Q: What does PBEsol give for Ba3 Ge2 O6 Sr1 (space group P-3m1, trigonal) (remark: without LO-TO splitting)?
A: The highest zone-center phonon frequency is 704 cm⁻¹.

Task: estimate the rev-vdW-DF2 result for Br3 I1 (space group P-1, triclinic).
Answer: calculated smallest direct gap 0.834 eV